Computed values

formula	symmetry	case	theory	mean distance to the nearest neighbour [Å]	distance between the film's outermost nuclei [Å]	shortest distance between two atoms [Å]
BaRhIn2 (001)	Cmcm, orthorhombic	12.0 Å thick film	DFT (r2SCAN)	2.795	10.89	2.670